Q: What does DFT-r2SCAN give for Sr2Ni3PtSn4 [P-4m2]?
A: The 450 nm reflectance is 43 %, the 550 nm reflectance is 51 %, the 633 nm reflectance is 58 % and the 650 nm reflectance is 59 %.

Q: What does DFT-r2SCAN give for HfTaSnC [P-3m1]?
A: The 450 nm reflectance is 45 %, the 550 nm reflectance is 46 %, the 633 nm reflectance is 51 % and the 650 nm reflectance is 51 %.

Task: estimate the DFT-r2SCAN result for PrCrGe3 [P6_3/mmc].
Answer: 450 nm reflectance 54 %, 550 nm reflectance 56 %, 633 nm reflectance 54 % and 650 nm reflectance 54 %

Q: What does r²SCAN+rVV10 give for CoPtS4 [P2/m]?
A: The 450 nm reflectance is 50 %, the 550 nm reflectance is 44 %, the 633 nm reflectance is 42 % and the 650 nm reflectance is 41 %.